Computed values

PBEsol+DMFT run on AlCo2Ta (Fm-3m), sodium on the tantalum site, 1 of 8 replaced finished: largest local d moment surviving at long times in the paramagnet = 0.500 μB, instantaneous d-shell moment (maximum over sites) = 1.461 μB